Simulation summary

crystal  space group  method  bulk modulus [GPa]
Sc5IrGa2  I4/mmm  r²SCAN  94
CsHg2TlTe4  I222  GGA-PBEsol  13
Al1 Fe7  I4/mmm, no. 139  MACE-MPA-0 (machine-learned potential)  181
Co2 Ga3 Mn1  P4/mmm, no. 123  PET-OMat-S (machine-learned potential)  143